Computed values

When Nb9Cu (#65) is calculated with PBEsol, the density of states within about 0.2 eV of the Fermi energy is 1.134 states/eV per atom.